orthorhombic ordered W₀.₅Mo₀.₅ in Cmmm, no. 65, +1.5% strain along [001], no Poisson relaxation
functional: DFT-PBEsol
remark: doubtful
energy relative to the unstrained cell: 4.619 meV/atom

Y2Sc3N5 in R-3m, +1% biaxial strain in the (0001) plane, other dimensions held
functional: DFT (LDA)
energy relative to the unstrained cell: 3.582 meV/atom
mean in-plane stress, positive in tension: 4.843 GPa

Na2O in Fm-3m, +1.6% biaxial strain in the (110) plane
functional: PET-OMat-S (machine-learned potential)
energy relative to the unstrained cell: 2.067 meV/atom
mean in-plane stress, positive in tension: 1.355 GPa

cubic platinum palladium silicide PtPdSi in F4̄3m, no. 216, +3% strain along [001], no Poisson relaxation
functional: PET-MAD-S 1.6 (machine-learned potential)
energy relative to the unstrained cell: 8.849 meV/atom
uniaxial stress, positive in tension: 5.757 GPa

hexagonal MoSe₂Te₂W in P6̄m2, no. 187, ε_biax = +2.4% in the (0001) plane, all other strains zero
functional: DFT (LDA)
energy relative to the unstrained cell: 14.68 meV/atom
mean in-plane stress, positive in tension: 4.581 GPa

V5B2Si in I4/mcm, -1% biaxial strain in the (001) plane
functional: PET-OMat-S (machine-learned potential)
energy relative to the unstrained cell: 3.508 meV/atom
mean in-plane stress, positive in tension: -5.095 GPa

monoclinic Co₂LiO₂S₂ in Cm, no. 8, +2.4% (001) biaxial strain
functional: PET-OMat-S (machine-learned potential)
energy relative to the unstrained cell: 6.616 meV/atom
mean in-plane stress, positive in tension: 3.339 GPa

hexagonal lanthanum trichloride in P6₃/m, no. 176, -0.8% (0001) biaxial strain
functional: DFT-PBE
energy relative to the unstrained cell: 0.430 meV/atom
mean in-plane stress, positive in tension: -0.320 GPa